Calculated properties

## non-crystalline SiO2 with 4.1 surface OH groups per square nanometer, tricarbonyl(trimethylenemethane)ruthenium adsorbed on a full inhibitor layer of 2,2,6,6-tetramethyl-3,5-heptanedione (enol) (bound by Hthd + OH* → C11H19O2* + H2O; 1.4 per nm²), less one molecule per cell,, 1.45 nm² cell
transition-state theory on ωB97M-V//r²SCAN+rVV10 results
remark: not checked against measurements; one patch of a glass that a learned potential made; the slab has a lower form; with estimated vibrations
activation energy of non-dissociative desorption at 250 °C (Arrhenius): 0.77 eV
150 °C rate constant for desorption as the intact molecule, as log10(k/s⁻¹): 8.4
250 °C rate constant for desorption as the intact molecule, as log10(k/s⁻¹): 10.2
350 °C rate constant for desorption as the intact molecule, as log10(k/s⁻¹): 11.3